Formula; Symmetry; System; Method; Remark; Work function [eV]
NiCu5; C2/m; (100) surface, 7.5 Å film; DFT (LDA); -; 4.49
(010) cobalt sulfarsenide surface; Pmn2_1; film thickness 9.1 Å; vdW-DF2; -; 4.63
FePt3Ni4; Immm; (010) surface, 9.4 Å film; DFT-PBEsol; -; 5.24
(0001) CrRh2 surface; P6_3/mmc; film thickness 6.4 Å; DFT-HSE06; doubtful: the k-mesh, or the interpolation on it, may be too coarse; 4.81
(100) Ti2RuSi2 surface; P4/mbm; film thickness 9.2 Å; DFT-PBEsol; -; 4.36
TaW2S3Se3; Cm; sheet, 3L; r2SCAN+D3(BJ); doubtful; 5.34
TiNb2Mo6; P-1; (010) surface, 13.3 Å film; HISS; -; 4.59
(100) Ag3CuIn surface; Pnma; film thickness 10.5 Å; DFT-HSE06; -; 4.16
(100) BaPt4Si4 surface; I4/m; film thickness 12.7 Å; BLYP; -; 3.52
(11-20) Y2CuAl3 surface; P3m1; film thickness 4.4 Å; HISS; -; 3.54
Zr3FeCu; C2/m; (100) surface, 7.8 Å film; DFT-PBEsol; -; 3.01
(001) RuRh2 surface; I4/mmm; film thickness 22.7 Å; DFT-PBEsol; -; 4.96
(001) CrRu2 surface; C2/m; film thickness 18.1 Å; BEEF-vdW; -; 4.99
(101) La5PtZn4 surface; P4/mmm; film thickness 14.5 Å; vdW-DF2; -; 3.49
(110) Y4AlSe2 surface; Cmcm; film thickness 7.6 Å; DFT-r2SCAN; -; 3.18
MnCoZn2; I4/mmm; (100) surface, 7.3 Å film; DFT-r2SCAN; -; 4.16
NiAu5; -; (100) film, t_film ≈ 13 Å, surface ∥ parent {100}_tet, Cu replacing the outermost Au; MGGAC; -; 4.65
Ru2PtNiAl4; P4/mmm; (110) surface, 4.3 Å film; vdW-DF3-opt1; -; 5.04
(10-10) Pd6Ge2Sb surface; P-62m; film thickness 6.2 Å; HSE03; doubtful; 4.46
(100) CSi7 surface; C2/m; film thickness 11.2 Å; DFT-HSE06; -; 4.51
Ti6CN2; P42/mnm; (001) surface, 4.6 Å film; DFT-HSE06; -; 3.17
Ca3Mg4Y2; -; (0001) film, thickness t ≈ 10 Å (ordered-cell indices), Ba substitution at the outermost Ca sites; DFT-HSE06; doubtful: this k-mesh is coarse for a metal; 1.80
(111) L12 TiRh3 surface; -; film thickness 13.2 Å; HSEsol; -; 4.60
Y3GeTe2; P-3m1; (11-20) surface, 8.5 Å film; DFT (LDA); -; 3.66